Simulation summary

Crystal & Space group & Theory & Colour parameter L* & a* coordinate in CIELAB color space & Yellowness (b*) & C* (CIELAB color) \\
\hline
orthorhombic ZrSnSe₃S & Pmn2₁, no. 31 & r2SCAN+rVV10 & 62 & 1 & 4 & 4 \\
Nb2VRu5B2 & P4/mbm & DFT-r2SCAN & 82 & -1 & -1 & 2 \\
Sr4In3 & R-3 & DFT-r2SCAN & 80 & 1 & 5 & 5 \\
tetragonal Sr₂Pt₄SnSi₃ & P4̄m2, no. 115 & DFT-r2SCAN & 82 & -1 & 7 & 7 \\